Calculated properties

According to vdW-DF2, the (11-20) surface of Y2TeS (space group P63/mmc) (8.0 Å film) has a DOS within ~0.2 eV of E<sub>F</sub> of 0.788 states/eV per atom. At the r2SCAN+rVV10 level, the (110) surface plane of ZnO (zinc monoxide) (space group I4cm) (4.5 Å thick film) shows an EA of 4.26 eV. In experiments on ZnO (P63mc), the electron affinity is 4.3 eV (n-type). At the GGA-PBEsol level, Mg<sub>2</sub>Ru<sub>2</sub>P (space group P4/mbm) shows an E<sub>f</sub> of -0.41 eV/atom. According to HSE06 hybrid DFT, HfCuGe<sub>2</sub> (space group P4/nmm) has a DOS within ~0.2 eV of E<sub>F</sub> of 0.313 states/eV per atom. At the PBEsol+D3(BJ) level, PH<sub>4</sub>Br (phosphonium bromide) (space group P4/nmm) shows an electron effective mass of 0.45 m₀. According to r2SCAN+rVV10, MgCd<sub>4</sub>ZnTe<sub>6</sub> (space group P3m1) (remark: doubtful: it includes the strain energy of another functional's geometry) has an E<sub>f</sub> of -0.58 eV/atom. At the HISS+SOC level, InGaNAs(110) (space group Pmc2<sub>1</sub>) (9.9 Å thick film) shows a calculated lowest direct bandgap of 1.756 eV. At the LMBJ level, the V<sub>Ga</sub><sup>0</sup> defect (site 2 of 2) in Ga<sub>2</sub>AlN<sub>3</sub> (space group P31m) (36-atom host supercell) shows a net spin magnetisation per cell of 3 μB and a largest atomic spin magnetic moment of 0.551 μB. At the r2SCAN+rVV10 level, the (101) surface of MgTi (space group P4/nmm) (8.2 Å film) shows a γ<sub>surf</sub> of 1.61 J/m^2. According to revTPSS, Li substituting for In in antiperovskite Sc3InN (space group Pm-3m) (1 in 8) (remark: doubtful: it includes the strain energy of another functional's geometry) has a substitution energy E<sub>sub</sub> of 2.32 eV. According to PBEsol+U+SOC, YSi3 (space group I4/mmm) has a DOS within ~0.4 eV of E<sub>F</sub> of 0.369 states/eV per atom. At the HSE06 hybrid DFT level, a neutral Ca-on-Ru antisite in CaRu2O6 (space group P-31m) (27-atom cell, from the pure elements) (remark: doubtful: the cells may be in different spin or electronic states, so their differences needn't come from the stated change) shows a ΔE<sub>f</sub> of -5.86 eV. At the r2SCAN meta-GGA level, the V<sub>Zr</sub><sup>0</sup> defect in a sheet of Hf<sub>2</sub>ZrS<sub>4</sub>Se<sub>2</sub> (36-atom supercell, elemental reference states) shows a ΔE<sub>f</sub> of 8.37 eV. At the PET-OMAD-S (machine-learned potential) level, TaWMo<sub>2</sub>Ge<sub>4</sub>Si<sub>4</sub> (space group Imm2) shows a volume of 14.3 Å³/atom. According to r2SCAN meta-GGA, CsYMnBr<sub>6</sub>(11-20) (space group P312) (3.5 Å thick film) has a largest atomic spin magnetic moment of 4.445 μB. According to SG4, the I<sub>Te</sub> defect (site 1 of 4) in HfZrTa<sub>2</sub>Te<sub>8</sub> (space group P-3m1) (1 in every 24 substituted) (remark: doubtful: it includes the strain energy of another functional's geometry) has a substitution energy E<sub>sub</sub> of -0.23 eV. At the r2SCAN meta-GGA level, a neutral I-on-Cu antisite in CuI3 (space group P-1) (32-atom cell, Cu-rich) shows a ΔE<sub>f</sub> of 1.22 eV. According to GGA-PBEsol, LaCuO<sub>3</sub>(010) (space group Pbcm) (19.0 Å thick film) has an EA of 4.17 eV. At the PET-OMat-S (machine-learned potential) level, Rh<sub>3</sub>NiB<sub>2</sub> (space group C2/m) shows a wavenumber of the lowest-lying optical phonon at the Brillouin zone centre (negative if imaginary) of 68.31 cm^-1. According to DFT-LDA, an ultrathin sheet of Te<sub>2</sub>Se (space group P6<sub>3</sub>mc) (1L nanosheet) has an electron effective mass of 0.09 m₀. According to GGA-PBEsol, the Y<sub>La</sub><sup>0</sup> defect (site 1 of 3) in La<sub>5</sub>Y<sub>3</sub>Sb<sub>8</sub> (space group R-3m) (32-atom supercell, elemental reference states) has a ΔE<sub>f</sub> of 0.01 eV. At the GGA-PBEsol level, the W<sub>Sr</sub> defect in tetragonal strontium titanium trioxide (space group I4/mcm) (1 in every 8 substituted) (remark: doubtful: differences from other cells or methods may come from unequal k-meshes, smearings or other settings) shows a largest atomic spin magnetic moment of 1.105 μB. According to EAM (force field), CoPt<sub>3</sub>Cu<sub>3</sub>(11-20) (space group R3m) (4.0 Å thick film) has a γ<sub>surf</sub> of 2.25 J/m^2. According to rev-vdW-DF2, an ultrathin sheet of InSbSe (space group Cm) (1L nanosheet) (remark: doubtful) has an E<sub>vac</sub> − E<sub>VBM</sub> of 5.33 eV. According to GGA-PBEsol, Pd<sub>13</sub>Sn<sub>2</sub> (space group P-1) has a bulk modulus B<sub>0</sub> of 192 GPa. According to evGW0@r2SCAN, Sc<sub>2</sub>S<sub>3</sub> (discandium trisulfide) (space group P-3m1) has a calculated lowest direct bandgap of 4.222 eV. Experiment gives Sc2S3 (Fddd) a band gap of 2.8 eV. According to r2SCAN meta-GGA, Zr substituting for Ti in TiAgZn6 (space group P4/mmm) (1 in 4) has a substitution energy E<sub>sub</sub> of -0.26 eV. At the GGA-PBEsol level, the Ga<sub>Al</sub><sup>0</sup> defect in La<sub>5</sub>Ga<sub>4</sub>Al (space group P4/mmm) (40-atom supercell, elemental reference states) shows a ΔE<sub>f</sub> of -0.43 eV. According to GGA-PBEsol, BaSn<sub>2</sub>Ge<sub>2</sub>(100) (space group I4/mmm) (4.9 Å thick film) has a calculated band-gap energy of 0.00 eV. According to Stillinger-Weber (force field), Cd3Zn2Te4Se (space group Cm) has a G<sub>VRH</sub> of 22.74 GPa, a VRH Young's modulus of 59.47 GPa, a maximum phonon frequency at Γ (simulation cell) of 296.5 cm^-1, an energy relative to the composition-weighted average of Cd<sub>3</sub>Zn<sub>2</sub>Se<sub>5</sub> and Cd<sub>3</sub>Zn<sub>2</sub>Te<sub>5</sub> in their Cm forms of 20.79 meV/atom, a Poisson's ratio (Voigt–Reuss–Hill average) of 0.307 and a v<sub>L</sub> (polycrystal) of 3.758 km s⁻¹. According to HSE06+D3, a sheet of Hf3ZrTiSe10 (space group Cm) (2 layers) has a calculated band-gap energy of 0.89 eV. At the CAM-B3LYP level, the Sb<sub>As</sub> defect (site 1 of 3) in Al<sub>7</sub>P<sub>4</sub>As<sub>3</sub> (space group Cm) (1 in every 6 substituted) shows a calculated maximum bandgap in the neighbourhood of the Fermi energy of 4.671 eV and a calculated energy gap between occupied and unoccupied states of 4.671 eV.